According to r2SCAN-D4/SMD//B3LYP-D4, the aqueous HF + HCl etch step that breaks the Si-O bond of the SiO$_2$ model cluster Si(OSiH$_3$)$_2$(OH)-OH (3 additional explicit water molecules, 1 M preassociated etchant, associative pathway) (remark: this method missed its lab check) has a ΔG$_{RC}$ relative to isolated reactants (T = 25 °C) of 15.2 kJ/mol, a free energy of TS1 with respect to the isolated reactants at 25 °C (Si–F formation with 3 H transfers) of 56.1 kJ/mol, a Gibbs energy of the addition intermediate at 25 °C measured from the isolated reactants of 21.4 kJ/mol, a G$_{rel}$(TS2) at 25 °C (Si–O bond rupture, isolated reactants = 0) of 35.7 kJ/mol and a Gibbs free energy of the product complex relative to the separated reactants at 25 °C of -4.3 kJ/mol.
According to ωB97M-V/SMD//B3LYP-D4, aqueous F⁻-assisted H$_2$O$_2$ oxidation of the Si-H bond of SiH$_2$(GeH$_3$)-H, a cluster model for SiGe (3 additional explicit water molecules, 1 M preassociated etchant, stepwise oxidation) (remark: this method missed its lab check) has a ΔG$_{RC}$ relative to isolated reactants (T = 25 °C) of 24.7 kJ/mol, a free energy of TS1 with respect to the isolated reactants at 25 °C (Si–O formation with 2 H transfers) of 76.2 kJ/mol, a Gibbs energy of the addition intermediate at 25 °C measured from the isolated reactants of 71.9 kJ/mol, a Gibbs free energy change from the separate reactants to transition state 2 (O–H bond formation, Si–H and O–O bond rupture, H transfer) at 25 °C of 130.5 kJ/mol and a Gibbs free energy of the product complex relative to the separated reactants at 25 °C of -395.3 kJ/mol.
At the LC-ωPBE-D3(BJ)/SMD//B3LYP-D4 level, the aqueous cleavage of the Si-C bond of Si(OH)F2-CH2SiH3 (a cluster model of SiC or SiCO) by OH⁻ with N(CH3)4⁺ (3 additional explicit water molecules, 1 M preassociated etchant, associative pathway) (remark: this method missed its lab check) shows a ΔG$_{RC}$ relative to isolated reactants (T = 25 °C) of -30.9 kJ/mol, a free energy of TS1 with respect to the isolated reactants at 25 °C (Si–O formation with 2 H transfers) of 28.4 kJ/mol, a Gibbs energy of the addition intermediate at 25 °C measured from the isolated reactants of -35.4 kJ/mol, a G$_{rel}$(TS2) at 25 °C (Si–C bond rupture and H transfer, separated reactants = 0) of 98.8 kJ/mol and a Gibbs free energy of the product complex relative to the separated reactants at 25 °C of -130.2 kJ/mol.
According to ωB97M-V/C-PCM//B3LYP-D4, the reaction of the F⁻ anion with InCl$_2$(H$_2$O)–NHIn(OH)$_2$(H$_2$O) (model compound for InN) that cleaves the In–N linkage in water (extra explicit waters: 3, etchant: 1 M, path: new group binds to the metal first) (remark: this method missed its lab check; includes the metal's uptake of water; the metal may hold too few waters; forms with a further bridge, which can be much lower, were left out) has a ΔG$_{RC}$ relative to isolated reactants (T = 25 °C) of -69.3 kJ/mol, an activation free energy from the separated reactants to the first transition state (In–F bond formation) at 25 °C of -22.9 kJ/mol, a relative free energy of the pre-cleavage intermediate carrying a new non-aqua ligand on the metal (25 °C, sum of isolated reactants set to zero) of -81.9 kJ/mol, a G$_{rel}$(TS2) at 25 °C (In–N bond rupture, isolated reactants = 0) of -8.8 kJ/mol and a Gibbs free energy of the product complex relative to the separated reactants at 25 °C of -95.2 kJ/mol.
According to ωB97M-V/C-PCM//B3LYP-D4, the wet-etch step in which aqueous OH⁻ breaks the Al-N bond of the AlN cluster model AlCl2(H2O)-NH2 (3 more waters included explicitly, 1 mol dm⁻³ etchant, proceeds by hydrolysis) (remark: this method missed its lab check; includes the metal's uptake of water; the metal may hold too few waters) has a ΔG$_{RC}$ relative to isolated reactants (T = 25 °C) of -73.9 kJ/mol, a free energy barrier to Al–N bond breaking measured from the isolated reactants at 25 °C of -44.7 kJ/mol and a Gibbs free energy of the product complex relative to the separated reactants at 25 °C of -80.8 kJ/mol.
According to r2SCAN-D4/SMD//B3LYP-D4, H$_3$PO$_4$-mediated Si–O bond hydrolysis in SiF$_3$–OSi(OH)F$_2$ (SiO$_2$ cluster model) in water (3 added explicit waters, c(etchant) = 1 mol/L, along the associative path) (remark: this method missed its lab check) has a ΔG$_{RC}$ relative to isolated reactants (T = 25 °C) of -4.3 kJ/mol, a G$_{rel}$ of the 1st intermediate (adduct, T = 25 °C, referenced to separated reactants) of -0.2 kJ/mol, a ΔG(separated reactants → TS2) at 25 °C (H transfer) of -3.1 kJ/mol, a relative free energy at 25 °C of the adduct formed as the second intermediate, with the sum of the isolated reactants set to zero of -11.3 kJ/mol, a Gibbs free energy change for forming the third intermediate (adduct) from the isolated reactants at 25 °C of 25.0 kJ/mol and a Gibbs free energy of the fourth transition state (Si-O bond cleavage) relative to the separated reactants at 25 °C of 32.3 kJ/mol.
According to LC-ωPBE-D3(BJ)/SMD//B3LYP-D4, the aqueous Al(OH)F(H$_2$O)-OAl(OH)$_2$(H$_2$O) + H$_3$PO$_4$ reaction (Al–O cleavage, Al$_2$O$_3$ cluster model) (extra explicit waters: 3, etchant: 1 M, path: new group binds to the metal first) (remark: this method missed its lab check; includes the metal's uptake of water; the metal may hold too few waters; forms with a further bridge, which can be much lower, were left out) has a ΔG$_{RC}$ relative to isolated reactants (T = 25 °C) of -56.7 kJ/mol, an activation free energy from the separated reactants to the first transition state (Al–O bond formation) at 25 °C of -19.6 kJ/mol, a relative free energy of the pre-cleavage intermediate carrying a new non-aqua ligand on the metal (25 °C, sum of isolated reactants set to zero) of -83.7 kJ/mol, a G$_{rel}$(TS2) at 25 °C (Al–O bond rupture, isolated reactants = 0) of -23.2 kJ/mol and a Gibbs free energy of the product complex relative to the separated reactants at 25 °C of -70.5 kJ/mol.
At the ωB97M-V/SMD//B3LYP-D4 level, the oxidative attack of aqueous ClO⁻ on the Ge–Si bond of the Ge(SiH$_3$)$_3$–SiH$_3$ cluster model of SiGe (reactants plus 3 explicit H2O, etchant conc. 1 M, multistep oxidative route) (remark: this method missed its lab check) shows a ΔG$_{RC}$ relative to isolated reactants (T = 25 °C) of 37.9 kJ/mol, an activation free energy from the separated reactants to the first transition state (Si–O bond formation) at 25 °C of 45.4 kJ/mol, a relative Gibbs energy of the intermediate (bond unbroken, 25 °C, separated reactants = 0) of 41.2 kJ/mol, a Gibbs energy of the second transition state relative to the separated reactants (Ge-O forms, Ge-Si breaks and O-Cl breaks, 25 °C) of 51.6 kJ/mol and a Gibbs free energy of the product complex relative to the separated reactants at 25 °C of -359.5 kJ/mol.
At the PBE0-D3(BJ)/SMD//B3LYP-D4 level, the aqueous cleavage of the Si-O bond of Si(OSiH3)(OH)2-OSiH3 (a cluster model of SiO2) by H3PO4 (4 further explicit waters, etchant at 1 mol/L, associative path) (remark: this method missed its lab check) shows a ΔG$_{RC}$ relative to isolated reactants (T = 25 °C) of 10.6 kJ/mol, an activation free energy from the separated reactants to the first transition state (Si–O bond formation) at 25 °C of 54.7 kJ/mol, a G$_{rel}$ of the 1st intermediate (adduct, T = 25 °C, referenced to separated reactants) of 47.4 kJ/mol, a relative free energy at 25 °C of the adduct formed as the second intermediate, with the sum of the isolated reactants set to zero of 67.3 kJ/mol and a Gibbs free energy of the product complex relative to the separated reactants at 25 °C of 21.7 kJ/mol.
At the r2SCAN-D4/SMD//B3LYP-D4 level, the aqueous WO$_2$(OH)-OWO$_2$OH + H$_3$PO$_4$ reaction (W–O cleavage, WO$_3$ cluster model) (extra explicit waters: 4, etchant: 1 M, path: new group binds to the metal first) (remark: this method missed its lab check; includes the metal's uptake of water; the metal may hold too few waters; forms with a further bridge, which can be much lower, were left out) shows a ΔG$_{RC}$ relative to isolated reactants (T = 25 °C) of -60.3 kJ/mol, a ΔG(INT1) at 25 °C relative to separated reactants (scissile bond intact, incoming non-water ligand coordinated to the metal) of -26.1 kJ/mol, a ΔG(separated reactants → TS2) at 25 °C (H transfer) of -26.7 kJ/mol, a Gibbs free energy change at 25 °C from the separated reactants to the second intermediate, with the bond intact and a new non-water ligand on the metal center of -49.5 kJ/mol, a G(TS3, H transfer) − G(isolated reactants) at 25 °C of -29.3 kJ/mol and a Gibbs energy ΔG at 25 °C of the third intermediate referenced to the separated reactants (uncleaved bond, new ligand other than water at the metal centre) of -40.0 kJ/mol.
At the LC-ωPBE-D3(BJ)/SMD//B3LYP-D4 level, the aqueous oxidation of the Si-H bond of Si(SiH3)2(OH)-H (a cluster model of silicon) by peracetic acid with HF (3 further explicit waters, etchant at 1 mol/L, its parts already together, multistep oxidation) (remark: this method missed its lab check) shows a ΔG$_{RC}$ relative to isolated reactants (T = 25 °C) of 11.6 kJ/mol, a G$_{rel}$ of the 1st intermediate (adduct, T = 25 °C, referenced to separated reactants) of 52.3 kJ/mol, a G$_{rel}$ of the 2nd TS (4 H transfers, T = 25 °C, zero at isolated reactants) of 54.7 kJ/mol, a relative free energy at 25 °C of the adduct formed as the second intermediate, with the sum of the isolated reactants set to zero of 34.9 kJ/mol, a Gibbs energy of the third transition state relative to the separated reactants (H-O forms, Si-H breaks, O-O breaks and 3 H transfers, 25 °C) of 122.1 kJ/mol and a Gibbs free energy of the product complex relative to the separated reactants at 25 °C of -433.8 kJ/mol.
At the ωB97M-V/C-PCM//B3LYP-D4 level, the reaction of the HF$_2$⁻ anion with In(OH)F(H$_2$O)–NHIn(OH)$_2$(H$_2$O) (model compound for InN) that cleaves the In–N linkage in water (extra explicit waters: 3, etchant: 1 M, path: new group binds to the metal first) (remark: this method missed its lab check; includes the metal's uptake of water; the metal may hold too few waters; forms with a further bridge, which can be much lower, were left out) shows a ΔG$_{RC}$ relative to isolated reactants (T = 25 °C) of -80.1 kJ/mol and a Gibbs energy at 25 °C of transition state 1 (In–F formation with In–O scission) with respect to the infinitely separated reactants of -53.3 kJ/mol.
According to ωB97M-V/C-PCM//B3LYP-D4, the aqueous cleavage of the Si-Ge bond of Si(GeH3)(OH)2-GeH3 (a cluster model of SiGe) by HF (no further explicit waters, etchant at 1 mol/L, direct path with no adduct) (remark: this method missed its lab check) has a ΔG$_{RC}$ relative to isolated reactants (T = 25 °C) of 6.2 kJ/mol, an activation free energy with respect to the isolated reactants at 25 °C (Si–Ge scission with Si–F formation and H transfer) of 164.1 kJ/mol and a Gibbs free energy of the product complex relative to the separated reactants at 25 °C of -114.5 kJ/mol.